| Formula | System | Theory | Remark | Arrhenius activation energy Ea with the adsorbed state as initial state, T = 250 °C [eV] | log10(k/s⁻¹) from the adsorbed state at 250 °C | log10 of the rate constant of the reverse reaction in s⁻¹ at 250 °C | Decadic logarithm of the reaction probability per incident molecule at 250 °C |
|---|---|---|---|---|---|---|---|
| amorphous SiO2 surface with an OH density of 4.1 nm⁻² | reaction O-H* + HfCp(OMe)3 → O-Hf(C5H5)(OMe)2* + MeOH (HfCp(OMe)3 = (cyclopentadienyl)trimethoxohafnium) at a full inhibitor layer of acetic acid (bound by AcOH + OH* → C2H3O2* + H2O; 3.4 per nm²), A = 1.45 nm², P = 10 Pa | transition-state theory on HSE06-D3(BJ)//r2SCAN+rVV10 | not checked against measurements; one patch of a glass that a learned potential made; the slab has a lower form; with estimated vibrations | 0.59 | 7.5 | 10.3 | -9.1 |